According to r2SCAN+U, ZnNiFe4O8 in R3m has a rms displacement at 298 K (Zn, c) of 0.076 Å, a rms displacement at 298 K (Zn, perpendicular to c) of 0.073 Å, a rms displacement at 298 K (Ni, c) of 0.073 Å, a rms displacement at 298 K (Ni, perpendicular to c) of 0.077 Å, a rms displacement at 298 K (Fe, c) of 0.071 Å and a rms displacement at 298 K (Fe, perpendicular to c) of 0.070 Å.
According to r2SCAN+U, SrMg14FeO16 in Pmmm has a rms displacement at 298 K (Fe, a) of 0.062 Å, a rms displacement at 298 K (Fe, b) of 0.056 Å, a rms displacement at 298 K (Fe, c) of 0.071 Å, a rms displacement at 298 K (O, a) of 0.072 Å, a rms displacement at 298 K (O, b) of 0.075 Å and a rms displacement at 298 K (O, c) of 0.081 Å.
According to r2SCAN+U, rhombohedral CoGa₂O₆Ti in R3, No. 146 has a rms displacement at 298 K (Co, c) of 0.077 Å, a rms displacement at 298 K (Co, perpendicular to c) of 0.063 Å, a rms displacement at 298 K (Ga, c) of 0.070 Å, a rms displacement at 298 K (Ga, perpendicular to c) of 0.064 Å, a rms displacement at 298 K (Ti, c) of 0.064 Å and a rms displacement at 298 K (Ti, perpendicular to c) of 0.062 Å.
According to DFT-r2SCAN, AlIrF6 in R-3 has a rms displacement at 298 K (Al, c) of 0.069 Å, a rms displacement at 298 K (Al, perpendicular to c) of 0.072 Å, a rms displacement at 298 K (Ir, c) of 0.063 Å, a rms displacement at 298 K (Ir, perpendicular to c) of 0.065 Å, a rms displacement at 298 K (F, c) of 0.098 Å and a rms displacement at 298 K (F, perpendicular to c) of 0.092 Å.
According to DFT-r2SCAN, orthorhombic Ca₂MgP₂ in Cmc2₁, No. 36 has a rms displacement at 298 K (P, a) of 0.082 Å, a rms displacement at 298 K (P, b) of 0.091 Å and a rms displacement at 298 K (P, c) of 0.100 Å.
According to DFT-r2SCAN, monoclinic strontium molybdate in P2₁/c, No. 14 has a rms displacement at 298 K (Sr, a) of 0.112 Å, a rms displacement at 298 K (Sr, b) of 0.098 Å, a rms displacement at 298 K (Sr, c) of 0.102 Å, a rms displacement at 298 K (Mo, a) of 0.090 Å, a rms displacement at 298 K (Mo, b) of 0.091 Å and a rms displacement at 298 K (Mo, c) of 0.093 Å.
According to r2SCAN+rVV10, monoclinic Cs₂Gd₆N₂Te₇ in C2/m, No. 12 has a rms displacement at 298 K (N, a) of 0.094 Å, a rms displacement at 298 K (N, b) of 0.101 Å, a rms displacement at 298 K (N, c) of 0.092 Å, a rms displacement at 298 K (Te, a) of 0.118 Å, a rms displacement at 298 K (Te, b) of 0.101 Å and a rms displacement at 298 K (Te, c) of 0.122 Å.
According to r2SCAN+rVV10, hexagonal Cl₉Cs₃Nb₂ in P6₃/mmc, No. 194 has a rms displacement at 298 K (Cs, c) of 0.141 Å, a rms displacement at 298 K (Cs, perpendicular to c) of 0.159 Å, a rms displacement at 298 K (Nb, c) of 0.110 Å, a rms displacement at 298 K (Nb, perpendicular to c) of 0.117 Å, a rms displacement at 298 K (Cl, c) of 0.136 Å and a rms displacement at 298 K (Cl, perpendicular to c) of 0.150 Å.
At the r2SCAN+U level, tetragonal Mg₁₄NiO₁₆Sr in P4/mmm, No. 123 shows a rms displacement at 298 K (O, c) of 0.070 Å and a rms displacement at 298 K (O, perpendicular to c) of 0.079 Å.
At the r2SCAN+rVV10 level, tetragonal Ga₄GeSb₂Se in I-42m, No. 121 shows a rms displacement at 298 K (Se, c) of 0.094 Å and a rms displacement at 298 K (Se, perpendicular to c) of 0.095 Å.
At the r2SCAN+rVV10 level, orthorhombic AgCs₂I₃ in Pnma, No. 62 shows a rms displacement at 298 K (I, a) of 0.176 Å, a rms displacement at 298 K (I, b) of 0.190 Å and a rms displacement at 298 K (I, c) of 0.180 Å.
At the DFT-r2SCAN level, CaRhIn in Pnma shows a rms displacement at 298 K (Ca, a) of 0.102 Å, a rms displacement at 298 K (Ca, b) of 0.108 Å, a rms displacement at 298 K (Ca, c) of 0.103 Å, a rms displacement at 298 K (Rh, a) of 0.103 Å, a rms displacement at 298 K (Rh, b) of 0.102 Å and a rms displacement at 298 K (Rh, c) of 0.099 Å.